Simulation summary

Crystal & Symmetry & Case & Method & Remark & Result \\
\hline
Cl2 Hf1 S2 & No. 2 & - & PET-MAD-S 1.6+D3(BJ) (machine-learned potential) & - & formation energy -1.68 eV/atom \\
Au4 La1 Pd1 & No. 216 & - & PET-MAD-S 1.6 (machine-learned potential) & - & lowest optical phonon at the zone centre (negative if imaginary) 18.60 cm⁻¹ \\
Mg2ZnAl6 & C2/m & - & r2SCAN+SOC & - & density of states within about 0.2 eV of the Fermi level 0.325 states/eV per atom \\
Dy1 K1 Te2 & No. 166 & - & SevenNet-l3i5 (machine-learned potential) & - & bulk modulus 27 GPa \\
Ba3 Ga2 O6 & No. 139 & - & evGW@r2SCAN & - & computed band gap 2.54 eV \\
Cd1 Li1 P1 & No. 186 & - & PBEsol & - & bulk modulus 58 GPa \\
Ca1 Li1 Pd1 Zn1 & No. 160 & - & WC & - & density of states within about 0.2 eV of the Fermi level 0.459 states/eV per atom; mean Fermi velocity 6.222 10⁵ m/s \\
Se8 Sn3 Te1 & No. 166 & under +2.25% shear between [11$\bar{2}$0] and [0001] & HSE06+D3(BJ) & - & energy relative to the unstrained cell 0.505 meV/atom; shear stress 0.286 GPa \\
Ba2 Ga1 & No. 139 & - & PBEsol & - & bulk modulus 16 GPa \\
Hf1 Zr2 & No. 187 & - & AM05 & - & density of states within about 0.2 eV of the Fermi level 1.031 states/eV per atom; mean Fermi velocity 3.193 10⁵ m/s; Drude plasma energy (mean over directions) 4.160 eV; Drude plasma energy (in the basal plane) 4.261 eV; Drude plasma energy (along c) 3.952 eV; resistivity times mean free path, ρλ (mean over directions) 12.18 10⁻¹⁶ Ω m² \\
Ag2 Cd1 Se4 Si1 & No. 121 & - & PBEsol & - & volume 25.0 Å³/atom \\
ordered CsLiTe$_{0.75}$S$_{0.25}$ & No. 107 & - & r2SCAN+D3(BJ) & - & hole mass (harmonic mean over directions) 0.904 m_e \\
strontium dialuminate (SrAl$_4$O$_7$) & No. 15 & ε$_{biax}$ = -1% in the (001) plane & r2SCAN & without LO-TO splitting & highest zone-center phonon 976 cm-1 \\
MgGeN2 & R-3m & - & r2SCAN & - & electron effective mass 0.41 m_e \\
In1 Pd6 V1 & No. 123 & - & HISS & - & density of states within about 0.2 eV of the Fermi level 0.425 states/eV per atom; spin polarisation near the Fermi level -19.83 %; largest spin moment on one atom 2.361 μB \\
CaCdPH & P63mc & - & PBEsol & - & hole mass (harmonic mean over directions) 0.556 m_e; shear modulus (Hill average) 37.59 GPa; Young's modulus (Hill average) 92.24 GPa; elastic constant C11 115.9 GPa; elastic constant C12 36.85 GPa \\
Ir1 Pt3 & No. 221 & - & PBEsol & - & formation energy 0.08 eV/atom \\
ZnY2O4 & Fd-3m & - & r2SCAN & - & lattice constant a 9.264 Å; density 5.133 g/cm³; mean distance to the nearest neighbour 2.141 Å; mean distance from Zn to its 4 nearest neighbours 2.089 Å \\
Bi2 S2 Se1 & No. 166 & -0.8% axial strain in the [1$\bar{1}$00] direction & PET-OMat-S+D3(BJ) (machine-learned potential) & - & volume 26.6 Å³/atom \\
Be1 Cd2 Te4 Zn1 & No. 160 & ε$_{biax}$ = +3% in the (0001) plane & HSE06 & - & volume 31.6 Å³/atom \\
AgYS2 & I41/amd & - & optB88-vdW & - & formation energy -1.55 eV/atom \\
As1 Ga5 N3 P1 & No. 44 & - & HSE06 & - & volume 14.9 Å³/atom \\
Ge1 Hf1 & No. 63 & - & MS2 & - & formation energy -0.72 eV/atom \\
Hf2 N2 Se1 & No. 12 & - & r2SCAN+D3(BJ)+SOC & - & volume 14.8 Å³/atom \\